Calculated properties

Crystal; Space group; Method; Result; lab value
monoclinic CsHg2Br5; P2_1/m, No. 11; PBE; magnetic moment 0.00 μ_B/atom; -
monoclinic LiFeF3; Cc, No. 9; r²SCAN+U; cell volume per atom 10.7 Å³/atom; -
orthorhombic Rb2Ba(O2)2; Ibam, No. 72; DD-r²SCANH with spin-orbit coupling; theoretical E_gap 6.52 eV; -
Ba2ZrSe4; I4/mmm; r²SCAN+rVV10; "calculated density 5.18 g/cm3; decomposition energy (negative if stable) 47 meV atom⁻¹; cohesive energy per atom 5.08 eV atom⁻¹"; -
Ti2Rh4AlGe; P4/nmm; r2SCAN; heat of formation -0.94 eV atom⁻¹; -
tetragonal In2Cr2O7; I-4, No. 82; r²SCAN+U; theoretical lowest direct bandgap 0.73 eV; -
tetragonal Pt2Si; -; PBE; heat of formation -0.72 eV atom⁻¹; formation enthalpy -213 kJ/mol (298 K)
monoclinic Ca3Cu4Si2; C2, No. 5; r2SCAN; magnetic moment 0.00 μ_B/atom; -